Simulation summary

Crystal & Space group & Case & Theory & Remark & Result & measured \\
\hline
Ca4MgTe5 & R-3m & - & r2SCAN+rVV10 and r2SCAN & - & Fröhlich polaron constant α of conduction electrons 1.20; polaron binding energy for electrons 35 meV; electron effective mass including polaronic renormalisation 0.50 m0; hole Fröhlich coupling constant 1.28; binding energy E$_{pol}$ of a hole polaron 37 meV; hole polaron effective mass 0.61 m0 & - \\
hexagonal AlCuDy & P-62m, hexagonal & - & r2SCAN & - & phonon energy at which the cumulative resistivity at 77 K reaches 50% of its total 11 meV & - \\
AlNbO4 & Pbcn & at 600 K & r2SCAN & - & frequency at 50% cumulative lattice thermal conductivity 121 cm^-1; frequency at 90% cumulative lattice thermal conductivity 396 cm^-1 & - \\
L12 Ni$_3$Pt & - & - & r2SCAN & - & magnetization M 0.71 Bohr magnetons per atom & saturation moment per atom = 0.415 μB (Cu3Au type, 0 K, ordered state) \\
Sc4ZrN4 & I4/m & - & r2SCAN & - & high-frequency edge of the phonon DOS 572 cm^-1; mean phonon frequency 348 cm^-1; Debye temperature from the mean phonon frequency 668 K; width of the widest forbidden frequency range between phonon bands 40 cm^-1; zero-point energy correction 64.8 meV atom⁻¹; specific heat at constant volume at 298 K 0.537 J g⁻¹ K⁻¹ & - \\
hexagonal actinium bromide & P6$_3$/m, hexagonal & electron transport & HSE06 with spin–orbit coupling & - & S (900 K, doping 1e+18 cm⁻³) -599 uV/K; S (900 K, doping 1e+19 cm⁻³) -402 uV/K; S (900 K, doping 1e+20 cm⁻³) -212 uV/K; S (900 K, doping 1e+21 cm⁻³) -82 uV/K & - \\
perovskite erbium manganite & - & absolute temperature 600 K & r2SCAN+U & - & median MFP of heat-carrying phonons 9.4 nm; median group velocity v$_g$ of the heat carriers 2.7 km s⁻¹; κ-weighted median phonon relaxation time 3.6 ps & - \\
trigonal O$_6$Sc$_2$W & P321, trigonal & valence-band holes & r2SCAN with spin–orbit coupling & The holes are so heavy that they may hop rather than move in bands, which the calculation assumes & maximum PF/τ at room temperature 11 ×10¹⁰ W/(m K² s); maximum PF/τ at 600 K 13 ×10¹⁰ W/(m K² s); maximum PF/τ at 900 K 14 ×10¹⁰ W/(m K² s) & - \\
tetragonal B$_2$V$_3$ & P4/mbm, tetragonal & V 2p, reference: vanadium, in space group 229 & r2SCAN & - & Fermi-level-referenced binding energy (BE) 512.49 eV; core-level shift (CLS) 0.39 eV; core-level shift in the initial-state approximation 0.16 eV; BE shift due to core-hole screening 0.23 eV & - \\
tetragonal Bi$_2$O$_6$Ru & P4$_2$/mnm, tetragonal & - & r2SCAN & may be too low, without LO-TO splitting & high-frequency edge of the phonon DOS 649 cm^-1 & - \\
HgSnS & P21/m & - & r2SCAN+rVV10 & - & heat of formation -0.26 eV/atom & - \\
orthorhombic CoPZr & Pnma, orthorhombic & - & r2SCAN with spin–orbit coupling & The undoped crystal's own electrons and holes change the coefficient by 10 μV/K or more up to 10²¹ per cm³ at 300 K, up to 10²¹ at 600 K and up to 10²¹ at 900 K, and the second set's often at heavier doping and lower temperature too. Those values, of which some even have their sign reversed, hang on the overlap, and on giving electrons and holes the same relaxation time. r2SCAN can close a real gap. HSE06 gives these bands no gap & 300 K conductivity-to-relaxation-time ratio (undoped) 20 ×10¹⁸ per Ω m s; 600 K conductivity-to-relaxation-time ratio (undoped) 26 ×10¹⁸ per Ω m s; 900 K conductivity-to-relaxation-time ratio (undoped) 33 ×10¹⁸ per Ω m s & - \\
triclinic Ba$_8$Bi$_4$O$_{17}$ & P1, triclinic & - & r2SCAN & - & static k value 25.0 & - \\
scheelite-type silver periodate & - & valence-band holes & r2SCAN with spin–orbit coupling & The undoped crystal's own electrons and holes change the coefficient by 10 μV/K or more up to 10¹⁸ per cm³ at 300 K, up to 10²⁰ at 600 K and up to 10²¹ at 900 K, and the second set's often at heavier doping and lower temperature too. Those values, of which some even have their sign reversed, hang on the gap, and on giving electrons and holes the same relaxation time. r2SCAN usually makes a gap too narrow. HSE06 gives these bands a gap of 1.62 eV; The holes are so heavy that they may hop rather than move in bands, which the calculation assumes & S (300 K, doping 1e+18 cm⁻³) 729 uV/K; S (300 K, doping 1e+19 cm⁻³) 551 uV/K; S (300 K, doping 1e+20 cm⁻³) 353 uV/K; S (300 K, doping 1e+21 cm⁻³) 157 uV/K & - \\
monoclinic tantalum trisulfide & C2/m, monoclinic & - & r2SCAN+rVV10 & - & mean phonon frequency ⟨ω⟩ for Ta atoms 147 cm^-1; mean phonon frequency ⟨ω⟩ for S atoms 288 cm^-1 & - \\
tetragonal Cu$_2$GeMgTe$_4$ & I-42m, tetragonal & valence-band holes & HSE06 with spin–orbit coupling & - & S (300 K, doping 1e+18 cm⁻³) 440 uV/K; S (300 K, doping 1e+19 cm⁻³) 249 uV/K; S (300 K, doping 1e+20 cm⁻³) 91 uV/K; S (300 K, doping 1e+21 cm⁻³) 29 uV/K & - \\
orthorhombic strontium imide & Pnma, orthorhombic & electron transport & r2SCAN with spin–orbit coupling & - & maximum PF/τ at room temperature 10 ×10¹⁰ W/(m K² s); maximum PF/τ at 600 K 31 ×10¹⁰ W/(m K² s); maximum PF/τ at 900 K 60 ×10¹⁰ W/(m K² s) & - \\
rhombohedral InLaOP & R-3m, rhombohedral & absolute temperature 300 K & r2SCAN & - & κ$_L$ 8.9 W m-1 K-1; lattice thermal conductivity κ$_{pure}$ of isotopically pure material 8.9 W m-1 K-1; κ$_L$ at 100 nm grain size 4.5 W m-1 K-1; thermal diffusivity of the lattice 5.3 mm²/s; isochoric heat capacity per unit volume 1.70 MJ/(m³ K); heat-capacity-weighted anharmonic linewidth (% of frequency) 1.6 & - \\
rhombohedral Ba$_3$S$_6$TlU & R-3c, rhombohedral & absolute temperature 300 K & r2SCAN+rVV10 & - & lattice thermal conductivity along the a axis within a single 100 nm grain 0.81 W m-1 K-1; lattice thermal conductivity along the b axis within a single 100 nm grain 0.81 W m-1 K-1; lattice thermal conductivity κ$_L$ of an individual 100 nm crystallite along the c axis 0.92 W m-1 K-1 & - \\
monoclinic B$_2$Ba$_3$S$_6$ & C2/c, monoclinic & absolute temperature 600 K & r2SCAN+rVV10 & - & κ$_{ph}$ ∥ a 1.0 W m-1 K-1; b-direction phonon thermal conductivity k$_{ph}$ 0.93 W m-1 K-1; κ$_{lat}$ (c axis) 0.83 W m-1 K-1 & - \\
C12H12CdCl2N2O2 & P-1 & electrons & HSE06 with spin–orbit coupling & - & maximum PF/τ at room temperature 5.4 ×10¹⁰ W/(m K² s); maximum PF/τ at 600 K 8.3 ×10¹⁰ W/(m K² s); maximum PF/τ at 900 K 9.1 ×10¹⁰ W/(m K² s) & - \\
monoclinic MgH$_4$C$_4$O$_6$ & C2/c, monoclinic & electron transport & HSE06 with spin–orbit coupling & - & S (600 K, doping 1e+18 cm⁻³) -761 uV/K; S (600 K, doping 1e+19 cm⁻³) -563 uV/K; S (600 K, doping 1e+20 cm⁻³) -364 uV/K; S (600 K, doping 1e+21 cm⁻³) -163 uV/K & - \\
orthorhombic tritin tetroxide & Pbam, orthorhombic & - & r2SCAN & - & high-frequency dielectric constant 5.30; lattice contribution to the permittivity ε$_{latt}$ 9.96; refraction index 2.30; optical birefringence 0.444; reflectance R (hν < E$_g$) 0.156; α$_e$ 16.3 Å³ per formula unit & - \\
orthorhombic indium(I) tetrafluoroborate & Pnma, orthorhombic & valence-band holes & r2SCAN with spin–orbit coupling & The holes are so heavy that they may hop rather than move in bands, which the calculation assumes & S (300 K, doping 1e+18 cm⁻³) 814 uV/K; S (300 K, doping 1e+19 cm⁻³) 616 uV/K; S (300 K, doping 1e+20 cm⁻³) 418 uV/K; S (300 K, doping 1e+21 cm⁻³) 223 uV/K & - \\